Computed values

| Formula | Space group | Case | Method | Result | lab value |
|---|---|---|---|---|---|
| monoclinic Fe$_{2}$RuCo$_{3}$Ni$_{6}$ | Cm | - | GGA-PBEsol | mean distance from Fe to its 12 nearest neighbours 2.481 Å; mean distance from Ru to its 12 nearest neighbours 2.487 Å | - |
| ZnSiN2 | R3m | - | GGA-PBE | calculated smallest direct gap 0.637 eV | - |
| Ge3Si | C2/m | neutral Si-on-Ge antisite (site 2 of 2), under +0.8% of biaxial strain in the (100) plane ({111} on the underlying cubic axes), 32-atom cell | r²SCAN | calculated widest gap near the Fermi level 0.523 eV; calculated gap between filled and empty levels 0.523 eV | - |
| (010)-oriented orthorhombic TiTa surface | Cmmm | 13.7 Å thick | RPBE | work function 3.96 eV | - |
| monoclinic Cd$_{3}$Hg$_{3}$SeS$_{2}$Te$_{3}$ | Cm | - | GGA-PBEsol | volume 30.1 Å³/atom | - |
| (10$\bar{1}$0)-oriented trigonal In$_{2}$BiTe$_{3}$ surface | P$\bar{3}$m1 | 15.3 Å thick | GGA-PBE | work function 4.04 eV | - |
| GaAlNAs | P3m1 | neutral N vacancy (next to 4 Al), 32-atom cell | rev-vdW-DF2 | density of states within about 0.4 eV of the Fermi level 0.179 states/eV per atom | - |
| cubic Fe$_{3}$AlH | Pm$\bar{3}$m | neutral V$_{H}$ center, 40-atom supercell | RPBE | density of states within about 0.4 eV of the Fermi level 0.692 states/eV per atom; spin polarisation near the Fermi level -64.81 %; net spin moment of the cell 49.54 μB; largest spin moment on one atom 2.150 μB | - |
| ScSb | - | (001)-oriented slab, thickness ≈ 12 Å, Lu substituted for the outermost Sc | GGA-PBE | density of states within about 0.2 eV of the Fermi level 0.187 states/eV per atom | - |
| monoclinic ordered In$_{0.5}$Ga$_{0.5}$S$_{0.25}$Se$_{0.75}$ | Cm | - | LDA | mean electron effective mass 0.09 m_e | - |
| Cu3ZnO4 | Pmmm | - | PBE+U | density of states within about 0.4 eV of the Fermi level 0.624 states/eV per atom | - |
| trigonal CoCl$_{2}$ | P$\bar{3}$m1 | free-standing 2D crystal, layer number N = 1 | rev-vdW-DF2 | mean distance to the nearest neighbour 2.415 Å; height between the outermost atoms 2.689 Å; lattice constant a 3.475 Å | - |
| orthorhombic AuPb$_{2}$Sn$_{2}$ | Aea2 | - | GGA-PBEsol | density of states within about 0.2 eV of the Fermi level 0.460 states/eV per atom | - |
| hexagonal MoRu | P$\bar{6}$m2 | Nb$_{Mo}$ center, site fraction 1/18 | r²SCAN | substitution energy -0.08 eV | - |
| trigonal SnPtSSe$_{3}$ | P3m1 | Sb$_{Se}$ center (site 1 of 3), site fraction 1/12 | PBE+D3(BJ) | substitution energy 0.25 eV | - |
| trigonal ordered Ga$_{0.5}$Al$_{0.5}$P | P3m1 | neutral H$_{i}$ center, 36-atom cell, μ$_{i}$ = μ$_{i}$(pure element) | SevenNet-0 (machine-learned potential) | formation energy 0.63 eV | - |
| ordered Sc$_{0.5}$In$_{0.5}$N | - | (11$\bar{2}$0)-oriented slab, thickness ≈ 7 Å, Y substituted for the outermost Sc | PW91 | ionization energy 4.20 eV | - |
| (11$\bar{2}$0)-oriented trigonal CaMg$_{2}$Bi$_{2}$ surface | P$\bar{3}$m1 | 7.2 Å thick | GGA-PBE | electron affinity 3.84 eV | - |
| ZrWC | P3m1 | Mn substituting for Zr, 1 in 9 | GGA-PBEsol | density of states within about 0.4 eV of the Fermi level 0.528 states/eV per atom; spin polarisation near the Fermi level 0.57 %; net spin moment of the cell 2.025 μB; largest spin moment on one atom 2.533 μB | - |
| (11$\bar{2}$0)-oriented hexagonal Mn$_{2}$SbBi surface | P$\bar{6}$m2 | 6.3 Å thick | GGA-PBE | work function 4.24 eV | - |
| (11$\bar{2}$0)-oriented rhombohedral ordered In$_{0.5}$Ga$_{0.5}$Sb$_{0.5}$As$_{0.5}$ surface | R3m | 8.8 Å thick | PBE+D3(BJ) | calculated band gap 0.74 eV | - |
| MnGe | P213 | - | GGA-PBE | lattice constant a 4.759 Å; density 7.862 g/cm³; mean distance to the nearest neighbour 2.420 Å; shortest distance between two atoms 2.420 Å | a = 4.795 Å (B20 (FeSi type), X-ray powder diffraction) |
| rhombohedral ordered MgSn$_{0.5}$Si$_{0.5}$O$_{3}$ | R3 | - | GGA-PBEsol | volume 10.0 Å³/atom | - |
| WVS2Se2 | P3m1 | N substituting for S (next to 3 W), 1 in 8 | r2SCAN+D3(BJ) | lattice constant a 3.226 Å; lattice constant c 12.50 Å; mean distance from the doped site to its 3 nearest neighbours 2.003 Å; change in volume per atom -1.134 % | - |
| orthorhombic Mo$_{3}$Al | Immm | - | PET-MAD-S 1.6 (machine-learned potential) | volume 15.5 Å³/atom | - |
| α-SnSe | Pnma | free-standing 2D crystal, layer number N = 1 | r2SCAN+rVV10 | calculated smallest direct gap 1.167 eV | bulk SnSe (Pnma): smallest direct gap 1.3 eV |
| cubic NaTh$_{3}$ | Pm$\bar{3}$m | Zr$_{Na}$ center, site fraction 1/8 | r2SCAN+SOC | density of states within about 0.4 eV of the Fermi level 1.334 states/eV per atom | - |
| (10$\bar{1}$1)-oriented rhombohedral GeSb$_{2}$Te$_{4}$ surface | R$\bar{3}$m | 7.3 Å thick | GGA-PBEsol | mean distance to the nearest neighbour 2.821 Å; distance between the film's outermost nuclei 7.406 Å; shortest distance between two atoms 2.713 Å | - |
| (001)-oriented monoclinic CsBSe$_{3}$ surface | P2$_{1}$/c | 8.9 Å thick | PBE0@PBE | calculated band gap 3.43 eV | - |
| trigonal LiPdGaCl$_{6}$ | P$\bar{3}$1c | Ge$_{Ga}$ center, site fraction 1/4 | r²SCAN | density of states within about 0.4 eV of the Fermi level 0.455 states/eV per atom | - |
| MgZnSSe | R3m | (11-20) surface, 6.0 Å film | r²SCAN | ionization energy 6.15 eV | - |
| monoclinic HfZr$_{7}$C$_{3}$N$_{5}$ | Cm | - | PET-OMat-S (machine-learned potential) | transverse speed of sound in a polycrystal 4.461 km/s; elastic Debye temperature 635.3 K | - |